crystal, space group, case, method, remark, result, experimental value
gaseous Mo(CO)2(NH3)⁺, -, cation of: amminedicarbonylmolybdenum, ωB97M-V//ωB97X-D3(BJ), a ground state's spin is unsure, ground-state spin multiplicity 4, -
amorphous In-Ga-Zn-O (In:Ga:Zn = 3:2:1), -, "In atom (bonded to 5 O; 2.85 Å from the defect) at an O vacancy holding one H (charge -1; as H on metal; the missing O was bonded to 3 In and 1 Ga; nearest metals Ga at 2.0 Å, In at 2.3 Å, In at 2.3 Å, In at 2.8 Å and Zn at 3.5 Å)", HSE06 on r2SCAN geometries, "such values missed their lab check, which had only other elements; a learned potential made the glass; it may ionize in a larger cell; metals trap two of the electrons, and in HSE06 such forms are almost never as stable as charge +1; includes a lasting rearrangement of the glass", quadrupole coupling C_Q of ¹¹⁵In 247 MHz, -
gaseous MoO2(NMe2)⁻, -, "singlet, anion of: (dimethylamido)dioxomolybdenum", PBE0-D3(BJ)//ωB97X-D3(BJ), -, electronic energy of the triplet relative to the singlet 0.18 eV, -
clean copper (111) surface, -, "(cyclopentadienyl)tris(dimethylamido)hafnium adsorbed on a full inhibitor layer of pyrrole (bound by pyrrole → C4H4N* + ½ H2; 4.0 per nm²), less one molecule per cell,, 1.48 nm² periodic slab model", optB88-vdW//r2SCAN+rVV10, not checked against measurements, molecular adsorption energy (negative if bound) -1.30 eV, -
AuIn2, Fm-3m, -, RPBE, -, lattice constant a 6.783 Å, a = 6.515 Å (fluorite type)
the reaction Sc(MeCp)3(g) + 3 Al(CH3)3(g) → Al3Sc(s) + 9/2 cyclo[C(CH2)CHCHCHCH](g) + 21/2 H2(g), -, -, r2SCAN+rVV10//rev-vdW-DF2, "this method missed its lab check, putting depositions too far uphill", electronic reaction energy 12.82 eV; reaction free energy with each gas at 1 bar (200 °C) 5.38 eV; reaction free energy with each gas at 1 bar (300 °C) 4.22 eV; reaction free energy with each gas at 1 bar (400 °C) 3.04 eV, -
α-quartz SiO2(10-10) with 7.6 vicinal silanols per nm², -, "surface O atom (bonded to H and Si; accepting an H bond from O, donating an H bond to O; level with the surface's top heavy atom; one of 5 alike)", PBEsol ΔSCF on r2SCAN+rVV10 geometries, "its lab check passed, but had no case like this", "core-level O 1s binding energy (from the vacuum level, calibrated to one measured line) 538.23 eV; core-level O 1s binding-energy shift (relative to the substrate's own line) 0.16 eV", -
Cl/Si(001)-(2×1), -, "reaction GeH4(g) + Cl* → GeH3* + HCl(g) (exchange with a surface group; the two bonds swap partners) at a surface Si atom, 2.36 nm² simulation cell", RPBE//r2SCAN+rVV10, not checked against measurements; includes a rearrangement after desorption, desorption energy of the gaseous product -0.93 eV, -